| compound | system | functional | ΔE relative to P3m1 [meV atom⁻¹] |
|---|---|---|---|
| moissanite-6H (SiC) | initial symmetry P63mc, configuration 2 | Tersoff (force field) | -408.9 |